First-principles data

1. Sc2Pd3 (Cmcm): r²SCAN states at the Fermi level 0.52 per eV per atom
2. C12H30N8O6Pt (P-1): r2SCAN+rVV10 electrons per atom (filled shells, N 2p) 3.6, band centre from the valence band top (filled shells, N 2p) -5.50 eV, electrons per atom (filled shells, H 1s) 0.5, band centre from the valence band top (filled shells, H 1s) -6.78 eV
3. tetragonal CaSc2Au3 (No. 123): r²SCAN nearest neighbours (Sc–Au) 2.85 Å, nearest neighbours (Ca–Au) 3.20 Å
4. tetragonal Cu8As (No. 139): r²SCAN nearest neighbours (Cu–Cu) 2.51 Å, nearest neighbours (Cu–As) 2.59 Å
5. orthorhombic Li2Rh3B2 (No. 55): r²SCAN shear modulus 86.9 GPa, Young's modulus 223 GPa, Poisson ratio 0.28, density 7.43 g/cm³, hydrostatic bulk modulus 168 GPa, universal anisotropy index 0.92
6. Y6Au2TeSe3 (C2/m): r2SCAN+rVV10 field gradient Vzz (Te) -4.01 ×10²¹ V/m², field gradient's asymmetry (Te) 0.26
7. trigonal ordered Ba0.5Sr0.5Ga2O4 (No. 162): r²SCAN electrons per atom (filled shells, Ba 5p) 5.9, band centre from the valence band top (filled shells, Ba 5p) -10.76 eV, electrons per atom (filled shells, Ga 4s) 0.5, band centre from the valence band top (filled shells, Ga 4s) -5.35 eV, electrons per atom (filled shells, Ga 4p) 0.8, band centre from the valence band top (filled shells, Ga 4p) -3.02 eV
8. monoclinic W3Al2GeSi3 (No. 5): r²SCAN resistivity times mean free path along worst axis 31.3 ×10⁻¹⁶ Ω m²
9. monoclinic CaCo(PO4)2 (No. 12): r2SCAN+U elastic constant (C11) 85.3 GPa, elastic constant (C12) 34.4 GPa, elastic constant (C13) 31.9 GPa, elastic constant (C22) 193 GPa, elastic constant (C23) 58.6 GPa, elastic constant (C33) 114 GPa
10. Mg2Sn3O8 (C2/m): r2SCAN shifted to the HSE06 gap onset of direct absorption at 1 per μm 4.41 eV, computed onset above band gap 0.24 eV, onset of direct absorption at 10 per μm 5.34 eV, direct absorption at 589 nm 0.00 per μm, efficiency of an ideal solar cell 0.5 μm thick by direct absorption 0.0 %
11. η-carbide-type Mo3Fe3N: r2SCAN + SOC spin magnetisation 1.14 T
12. orthorhombic CuCrGeS4 (No. 74): r2SCAN shifted to the HSE06 gap refractive index at long wavelengths 3.31, electronic permittivity 11.0, refractive index at 589 nm 3.79, birefringence at long wavelengths 0.115, birefringence at 589 nm 0.213, onset of direct absorption at 1 per μm 0.89 eV